Computed values

* InBi (space group P4/nmm), Sn substituting for Bi, under +0.5% of biaxial strain in the (001) plane, 25% Sn: GGA-PBE lattice parameter a 4.995 angstrom, cell length c 4.833 angstrom, average of the 4 shortest interatomic distances from the doping site 3.262 angstrom, relative variation of the volume per atom -3.322 %
* Ni4AgZn5 (space group P4/mmm): GGA-PBE lattice parameter a 2.747 angstrom, cell length c 17.13 angstrom
* Hf2Zr3TiC2N4 (space group Amm2): PET-OMat-S (machine-learned potential) bulk modulus K 238 GPa
* CdH2O2 (space group P-3m1), sheet, 3 layers: r²SCAN EA 2.03 eV
* ordered GaAs0.8Sb0.2 (space group Imm2, No. 44): PET-OMat-S (machine-learned potential) bulk modulus K 55 GPa
* PtSeTe (space group P3m1, No. 156), point defect Br_Se, substitution level 1/9: GGA-PBEsol substitution energy E_sub 0.38 eV
* zinc-blende GaP (space group F-43m): GGA-PBE orientationally averaged electronic relative permittivity ε_r,∞ 10.78, n_avg (long-wavelength limit, mean over directions) 3.283, extraordinary minus ordinary refractive index 0.000 [measured: electronic permittivity 9.1 (optical dielectric constant), refractive index 3.2 (sphalerite)]
* ordered Sn0.5Ge0.5Se (space group P21/m, No. 11), 2D sheet, 1 monolayer: PET-OMAD-S (machine-learned potential) (remark: doubtful: it includes the strain energy of another functional's geometry) enthalpy of formation -0.24 eV per atom
* Ga3PAsSb (space group P3m1, No. 156): DFT-LDA lattice parameter a 4.023 angstrom, cell length c 9.882 angstrom, ρ_calc 5.236 g/cm³, average nearest-neighbour interatomic distance 2.414 angstrom, minimum distance between any two atoms 2.345 angstrom
* ordered Mg0.5Cd0.25Zn0.25O (space group P3m1, No. 156): SevenNet-l3i5 (machine-learned potential) shear modulus (VRH average) 35.73 GPa, isotropic Young's modulus in the Voigt–Reuss–Hill (VRH) scheme 96.62 GPa, elastic modulus C11 155.9 GPa, elastic modulus C12 84.24 GPa, elastic modulus C13 81.89 GPa, elastic modulus C33 173.9 GPa
* karrooite (MgTi2O5), (001) surface, thickness t = 10.1 Å: PET-OMat-S+D3(BJ) (machine-learned potential) surface energy σ 1.42 J/m2
* Y4AgHg2In (space group R-3m, No. 166): PET-MAD-S 1.6 (machine-learned potential) volume 25.3 A^3/atom